Within r²SCAN, tetragonal Li3Mn2GeAs (No. 99) is found to have an energy of formation of -0.50 eV/atom. Within r²SCAN, orthorhombic CeWFeB6 (No. 44) (spin polarization neglected) is found to have an energy of formation of -0.49 eV/atom. hexagonal MnIrGe (No. 194) was studied in r²SCAN, where its energy of formation equals -0.35 eV/atom. cubic LiLuSn (No. 216) was studied in r²SCAN, where its energy of formation equals -0.44 eV/atom.